Simulation summary

At the r2SCAN level, rhombohedral AgNi₂IrO₆ (space group R3) (remark: doubtful) shows a ΔEf of -0.76 eV/atom.
At the SevenNet-0 (machine-learned potential) level, tetragonal Co₆WTa (space group I4mm) shows a ΔEf of -0.14 eV/atom.
According to PBEsol, orthorhombic Ni₃PtCuCo₃ (space group Fmmm) has a ΔEf of 0.02 eV/atom.
According to rev-vdW-DF2, hexagonal TaMo₂TiTe₈ (space group P6̄m2) has a ΔEf of -0.35 eV/atom.
At the PET-OMat-S (machine-learned potential) level, BaCoRh4P2 (space group Immm) shows a ΔEf of -0.57 eV/atom.
According to r2SCAN, rhombohedral Al₃In₅N₄Sb₄ (space group R3m) has a ΔEf of -0.05 eV/atom.
At the LDA level, V2W4C3N3 (space group P3m1) (remark: doubtful: it includes the strain energy of another functional's geometry) shows a ΔEf of -0.59 eV/atom.
At the PBEsol level, trigonal Al₂Ga₂NAs₃ (space group P3m1) shows a ΔEf of -0.28 eV/atom.
At the r2SCAN level, trigonal Pr₂O₂Te (space group P3̄m1) (remark: doubtful: the cell isn't fully relaxed) shows a ΔEf of -3.21 eV/atom.
According to LDA, cubic NbS₂ (space group Pa3̄) has a ΔEf of -0.84 eV/atom. In experiments on NbS2 (phase not stated), the formation enthalpy is -356 kJ/mol (298.15 K).
According to SevenNet-l3i5 (machine-learned potential), cubic Li₃Ge (space group Fm3̄m) has a ΔEf of -0.34 eV/atom.
At the TM level, monoclinic HgZnBeSe₃ (space group Cm) (remark: doubtful: it includes the strain energy of another functional's geometry) shows a ΔEf of -0.48 eV/atom.
At the LDA level, tetragonal W₂TiTa (space group P4₂/mmc) (remark: doubtful: it includes the strain energy of another functional's geometry) shows a ΔEf of -0.01 eV/atom.
At the MS1 level, Hf2BiSb3 (space group Fmm2) (remark: doubtful: it includes the strain energy of another functional's geometry) shows a ΔEf of -0.38 eV/atom.
At the PET-OMAD-S (machine-learned potential) level, tetragonal Zn₂Sn₂SeTe₃ (space group I4/mmm) shows a ΔEf of -0.23 eV/atom.
According to SCAN, TaPd8 (space group I4/mmm) (remark: doubtful: it includes the strain energy of another functional's geometry) has a ΔEf of -0.34 eV/atom.
According to optB86b-vdW, monoclinic Hg₄SSeTe₂ (space group C2/m) (remark: doubtful: it includes the strain energy of another functional's geometry) has a ΔEf of -0.04 eV/atom.
According to optPBE-vdW, tetragonal Os₂TaMg (space group P4/mmm) has a ΔEf of -0.22 eV/atom.
According to PBEsol, orthorhombic Ni₂PdB (space group Cmcm) has a ΔEf of -0.26 eV/atom.
At the MS-PBEl level, Zr2GeC MAX phase (space group P63/mmc) (remark: doubtful: it includes the strain energy of another functional's geometry) shows a ΔEf of -0.89 eV/atom.
At the LDA level, cubic GaLuSc₆O (space group F4̄3m) (remark: doubtful: it includes the strain energy of another functional's geometry) shows a ΔEf of -0.80 eV/atom.
At the HSE06 level, rhombohedral Ti₂WZr₂C₅ (space group R3̄m) (R3̄m ordering, 25% unlike pairs) (remark: doubtful: it includes the strain energy of another functional's geometry) shows a ΔEf of -0.77 eV/atom.
At the MS1 level, monoclinic ZnSnMg₂Se₄ (space group C2/m) (remark: doubtful: it includes the strain energy of another functional's geometry) shows a ΔEf of -0.77 eV/atom.
At the r2SCAN level, monoclinic AgScS₂O₈ (space group C2/m) shows a ΔEf of -1.91 eV/atom.
At the LDA level, rhombohedral CrSiTe₃ (space group R3̄) (remark: doubtful: it includes the strain energy of another functional's geometry) shows a ΔEf of -0.04 eV/atom.
According to r2SCAN, tetragonal Al₃Co₄Si (space group P4/mmm) has a ΔEf of -0.54 eV/atom.
According to PET-OMat-S (machine-learned potential), monoclinic NiHfGe (space group P2₁/m) has a ΔEf of -0.72 eV/atom.
At the OFR2 level, V2Mn (space group I4/mmm) shows a ΔEf of -0.26 eV/atom.
At the MS1 level, hexagonal InSr (space group P6₃/mmc) shows a ΔEf of -0.36 eV/atom.
According to PBEsol, orthorhombic Bi₂SnBa₂ (space group Immm) has a ΔEf of -0.75 eV/atom.
At the r2SCAN level, Ba2Sc2O5 (space group C2/m) shows a ΔEf of -3.41 eV/atom.
At the PBEsol level, cubic PtAsS (space group P2₁3) shows a ΔEf of -0.45 eV/atom.